NbVRh6 in P-6m2; MACE-MPA-0 (machine-learned potential); isotropic shear modulus μ (Hill approximation) 108.9 GPa; modulus of elasticity (Hill average) 286.0 GPa; elastic modulus C11 440.4 GPa; elastic modulus C12 170.8 GPa; elastic modulus C13 164.0 GPa; elastic modulus C33 416.3 GPa
Sc₂CoGa in P4/mmm, tetragonal; MACE-MPA-0 (machine-learned potential); isotropic shear modulus μ (Hill approximation) 47.03 GPa; modulus of elasticity (Hill average) 119.7 GPa; elastic modulus C11 140.2 GPa; elastic modulus C12 60.28 GPa; elastic modulus C13 67.61 GPa; elastic modulus C33 118.8 GPa
In₄BiAs₂Sb in P4̄m2, tetragonal; MACE-MPA-0 (machine-learned potential); isotropic shear modulus μ (Hill approximation) 15.03 GPa; modulus of elasticity (Hill average) 40.42 GPa; elastic modulus C11 66.37 GPa; elastic modulus C12 24.26 GPa; elastic modulus C13 37.68 GPa; elastic modulus C33 57.87 GPa
PdPt₄ in C2/m, monoclinic; EAM (force field); isotropic shear modulus μ (Hill approximation) 64.04 GPa; modulus of elasticity (Hill average) 178.6 GPa; Hill-averaged Poisson ratio 0.395; polycrystalline longitudinal sound velocity 4.321 km/s; transverse elastic wave velocity in the polycrystal 1.802 km/s; Θ_D (elastic) 246.4 K
In₃Al₂Ga₂N₂As₅ in Cm, monoclinic; PET-OMat-S (machine-learned potential); isotropic shear modulus μ (Hill approximation) 38.79 GPa; modulus of elasticity (Hill average) 98.27 GPa; Hill-averaged Poisson ratio 0.267; polycrystalline longitudinal sound velocity 4.867 km/s; transverse elastic wave velocity in the polycrystal 2.745 km/s; Θ_D (elastic) 326.1 K
Hg₃SnSe₂Te₂ in P4/mmm, tetragonal; PET-OMAD-S (machine-learned potential); isotropic shear modulus μ (Hill approximation) 18.84 GPa; modulus of elasticity (Hill average) 51.17 GPa; elastic modulus C11 80.76 GPa; elastic modulus C12 56.50 GPa; elastic modulus C13 38.87 GPa; elastic modulus C33 110.9 GPa
TaRu₅Al₄ in P4/mmm, tetragonal; PET-OMAD-S (machine-learned potential); isotropic shear modulus μ (Hill approximation) 112.6 GPa; modulus of elasticity (Hill average) 287.4 GPa; elastic modulus C11 357.2 GPa; elastic modulus C12 148.6 GPa; elastic modulus C13 141.5 GPa; elastic modulus C33 347.3 GPa
In₄B₂As₅Sb in P3m1, trigonal; r²SCAN; isotropic shear modulus μ (Hill approximation) 26.02 GPa; modulus of elasticity (Hill average) 68.56 GPa; elastic modulus C11 86.96 GPa; elastic modulus C12 48.45 GPa; elastic modulus C13 37.41 GPa; elastic modulus C33 154.2 GPa
PbFe₂F₆ in P3̄1m, trigonal; SevenNet-l3i5 (machine-learned potential) (remark: doubtful: it relaxed to a cell whose proportions differ from the given one's by over 8%); isotropic shear modulus μ (Hill approximation) 17.00 GPa; modulus of elasticity (Hill average) 46.61 GPa; elastic modulus C11 87.35 GPa; elastic modulus C12 55.76 GPa; elastic modulus C13 50.66 GPa; elastic modulus C33 64.54 GPa
C₂₀H₂₈Cl₂O₄ in P2₁/c, monoclinic; r²SCAN+D3(BJ); isotropic shear modulus μ (Hill approximation) 4.38 GPa; modulus of elasticity (Hill average) 11.54 GPa; Hill-averaged Poisson ratio 0.317
Ba2CdSeO6 in Fm-3m; r²SCAN; isotropic shear modulus μ (Hill approximation) 67.14 GPa; modulus of elasticity (Hill average) 171.9 GPa; elastic modulus C11 216.6 GPa; elastic modulus C12 87.32 GPa; elastic modulus C44 68.87 GPa
HfPd₂Cu in P4/mmm, tetragonal; PET-MAD-S 1.6 (machine-learned potential); isotropic shear modulus μ (Hill approximation) 67.12 GPa; modulus of elasticity (Hill average) 176.4 GPa; elastic modulus C11 228.0 GPa; elastic modulus C12 122.8 GPa; elastic modulus C13 123.6 GPa; elastic modulus C33 228.9 GPa
Al₆SbAs₅ in R3, rhombohedral; GFN1-xTB (tight binding); isotropic shear modulus μ (Hill approximation) 25.00 GPa; modulus of elasticity (Hill average) 66.61 GPa; elastic modulus C11 101.1 GPa; elastic modulus C12 56.74 GPa; elastic modulus C13 37.11 GPa; elastic modulus C33 131.6 GPa
NbTa₂VC₃ in R3m, rhombohedral; PET-OMat-S (machine-learned potential); isotropic shear modulus μ (Hill approximation) 89.37 GPa; modulus of elasticity (Hill average) 239.3 GPa; elastic modulus C11 447.3 GPa; elastic modulus C12 139.9 GPa; elastic modulus C13 158.8 GPa; elastic modulus C33 421.6 GPa
Sc₃As₂Se in C2/c, monoclinic; MACE-MPA-0 (machine-learned potential); isotropic shear modulus μ (Hill approximation) 57.36 GPa; modulus of elasticity (Hill average) 138.2 GPa; frequency of the highest optical mode at Γ in the computed cell 234.8 cm⁻¹; energy relative to the Immm ordering -0.751 meV per atom; Hill-averaged Poisson ratio 0.204; polycrystalline longitudinal sound velocity 5.616 km/s
Ca₂Pt₂Hg in Immm, orthorhombic; PET-OMat-S (machine-learned potential); isotropic shear modulus μ (Hill approximation) 25.29 GPa; modulus of elasticity (Hill average) 68.19 GPa; Hill-averaged Poisson ratio 0.348; polycrystalline longitudinal sound velocity 3.339 km/s; transverse elastic wave velocity in the polycrystal 1.613 km/s; Θ_D (elastic) 190.0 K
HfCrN in P4/nmm; PET-OMat-S (machine-learned potential); isotropic shear modulus μ (Hill approximation) 128.0 GPa; modulus of elasticity (Hill average) 324.1 GPa; elastic modulus C11 404.1 GPa; elastic modulus C12 172.8 GPa; elastic modulus C13 131.0 GPa; elastic modulus C33 402.7 GPa
LaCu4In in Cmmm; PET-OMat-S (machine-learned potential); isotropic shear modulus μ (Hill approximation) 33.73 GPa; modulus of elasticity (Hill average) 89.27 GPa; Hill-averaged Poisson ratio 0.323; polycrystalline longitudinal sound velocity 4.040 km/s; transverse elastic wave velocity in the polycrystal 2.065 km/s; Θ_D (elastic) 263.9 K
Zr₂WSi₂ in P4/mbm, tetragonal; MACE-MPA-0 (machine-learned potential); isotropic shear modulus μ (Hill approximation) 100.5 GPa; modulus of elasticity (Hill average) 252.9 GPa; elastic modulus C11 268.9 GPa; elastic modulus C12 153.6 GPa; elastic modulus C13 117.7 GPa; elastic modulus C33 261.8 GPa
MgCoZn₄O₆ in P3, trigonal; SevenNet-l3i5 (machine-learned potential); isotropic shear modulus μ (Hill approximation) 34.58 GPa; modulus of elasticity (Hill average) 94.53 GPa; elastic modulus C11 168.9 GPa; elastic modulus C12 101.2 GPa; elastic modulus C13 89.02 GPa; elastic modulus C33 168.3 GPa
Fe₃Pt₂Pd₃ in P4̄m2, tetragonal; EAM (force field); isotropic shear modulus μ (Hill approximation) 59.02 GPa; modulus of elasticity (Hill average) 162.2 GPa; elastic modulus C11 262.6 GPa; elastic modulus C12 197.1 GPa; elastic modulus C13 193.1 GPa; elastic modulus C33 243.3 GPa
W₂PtCo₂Si₄ in P3m1, trigonal; PET-OMat-S (machine-learned potential); isotropic shear modulus μ (Hill approximation) 35.13 GPa; modulus of elasticity (Hill average) 99.03 GPa; elastic modulus C11 229.0 GPa; elastic modulus C12 138.2 GPa; elastic modulus C13 169.6 GPa; elastic modulus C33 241.6 GPa
Cs2SO3 in P-3m1; PET-OMAD-S (machine-learned potential); isotropic shear modulus μ (Hill approximation) 7.21 GPa; modulus of elasticity (Hill average) 19.25 GPa; Hill-averaged Poisson ratio 0.335; polycrystalline longitudinal sound velocity 2.641 km/s; transverse elastic wave velocity in the polycrystal 1.315 km/s; Θ_D (elastic) 154.6 K
NbMn₂Ga in Fm3̄m, cubic, with the lattice vectors of MoMn₂Ga; MACE-MPA-0 (machine-learned potential); isotropic shear modulus μ (Hill approximation) 112.4 GPa; modulus of elasticity (Hill average) 290.7 GPa; elastic modulus C11 327.6 GPa; elastic modulus C12 187.2 GPa; elastic modulus C44 154.2 GPa; Hill-averaged Poisson ratio 0.293